When LiYSe₂ (Cm, No. 8) (gap: HSE06, wavelength: 589, thickness: 500) is calculated with r2SCAN with independent particles and HSE06's gap, where absorption reaches 1 per μm (remark: by direct transitions alone, 1.29 eV above the indirect gap), the photon energy at which the absorption coefficient reaches 1 μm⁻¹ is 2.92 eV.

When Na₅HfAs₃ (P2₁/c, No. 14) is calculated with an independent-particle absorption spectrum (r2SCAN, shifted to HSE06's gap) (remark: by direct transitions alone, 0.20 eV above the indirect gap), the photon energy at which the absorption coefficient reaches 1 μm⁻¹ is 1.77 eV.